r²SCAN run on Al1 V1 W2 (space group P4_2/mmc) finished: average Bader charge of V = 0.61 e, average Bader charge of W = -0.98 e, average Bader charge of Al = 1.36 e
r²SCAN run on La3 Si2 Zn4 (space group C2/m) finished: CIELAB lightness L* = 75, a* value = -1, CIE 1976 b* coordinate = 7, metric chroma C*_ab = 7
r²SCAN run on Ba1 Ge2 In2 (space group I4/mmm) finished: reflectance at 450 nm = 52 %, reflectance at 550 nm = 52 %, reflectance at 633 nm = 52 %, reflectance at 650 nm = 51 %
r²SCAN+U run on Co1 F6 Ra1 (space group C2/m) finished: ΔE to next VB (same spin) = 0.02 eV
r²SCAN run on K2 O12 P4 Zn1 (space group Cc) finished: electron DOS effective mass = 0.53 m₀, effective conduction band density of states (300 K) = 9.6e+18 per cm³, energy separation between the two lowest conduction bands = 1.82 eV, effective hole mass = 5.9 m₀, hole DOS effective mass = 6.6 m₀, effective density of states at the valence band edge at 300 K = 4.3e+20 per cm³
r²SCAN run on Pd9AlSn2 (space group P4/mmm) finished: real part of the dielectric function at 633 nm = -5.8, imaginary part of the dielectric function at 633 nm = 33
r²SCAN+rVV10 run on PdAlTe4 (space group C2/m) finished: interband contribution to ε_2 at 0.5 eV = 60, interband contribution to ε_2 at 0.75 eV = 54, interband contribution to ε_2 at 1 eV = 36, interband contribution to ε_2 at 1.25 eV = 31, interband contribution to ε_2 at 1.5 eV = 29, interband contribution to ε_2 at 2 eV = 19
r²SCAN run on Ba1 O4 Rh2 (space group Pmmn) finished: formation energy = -1.57 eV per atom
r²SCAN+rVV10 run on Co1 Pa1 Te2 (space group R3m) finished: electron effective mass in the ab plane = 4.3 m₀, electron effective mass along the c axis = 2.5 m₀
r²SCAN run on Al3 Pt4 Zr2 (space group Cmce) finished: Fermi-level density of states = 0.50 per eV per atom
HSE run on C4H2Cl2N4O2 (space group C2/c) finished: calculated VBM–CBM gap = 3.50 eV
r²SCAN+U+rVV10 run on Cl12 Mg5 Mn1 (space group C2/m) finished: formation energy = -2.07 eV per atom